diamond cubic Si in Fd-3m, S on Si's site next to Sn on Si's site, net spin 0 μB at charge +2 and 1 μB at charge +1 by DD-r²SCAN (remark: such barriers missed their lab check, and real ones can be far lower) → classical thermal barrier for hole capture from the 1D configuration-coordinate model, starting charge state +1 1.40 eV, Marcus activation energy for hole capture by the defect in charge state +1 1.69 eV